Simulation summary

crystal; symmetry; case; theory; result
TiVO₄; #65; (010) facet, 9.8 Å film; DFT (PBEsol); "density of electronic states g(E) within roughly 0.2 eV on either side of the Fermi level 0.345 states/eV per atom; spin polarisation of the electronic states near the Fermi level 99.11 %; largest atomic spin magnetic moment 1.330 Bohr magnetons"
ZrMoN2; P-6m2; (11-20) surface, 7.5 Å film; DFT (PBE); density of electronic states g(E) within roughly 0.2 eV on either side of the Fermi level 0.734 states/eV per atom